Calculated properties

At the DFT-PBEsol level, Si(111) terminated with 2/3 CN and 1/3 I shows a grafting energy of -0.226 eV per site.

According to our DFT code (LDA), +2.5%-strained Si-polar 3C-SiC(111) with adsorbed fluorine has a grafting energy of -1.18 eV per site and an E_vac − E_CBM of 7.03 eV.

According to VASP (PBE), the 3C-SiC(111) Si face with a mixed CN/Sb (2:1) termination has a grafting energy of 0.467 eV per site, an ionisation energy of 9.06 eV and an E_vac − E_CBM of 7.71 eV.

At the DFT-PBEsol level, +2.5%-strained Si-polar 3C-SiC(111) with adsorbed fluorine shows a grafting energy of -1.11 eV per site.

According to our DFT code (LDA), a (111) diamond face strained by +1% with hydrogen on two thirds of its sites and OH on the rest has a grafting energy of 0.259 eV per site and an ionisation energy of 4.17 eV.

At the DFT-PBEsol level, Ge(111) terminated with 2/3 CF3 and 1/3 As shows a grafting energy of 0.476 eV per site.

According to DFT-PBEsol, CF3 on Si(111) has a grafting energy of 1.42 eV per site.

At the VASP (PBE) level, (⅓ ML As + ⅓ ML F + ⅓ ML Sb)/Ge(111) at strain ε = +3% shows a grafting energy of -0.306 eV per site.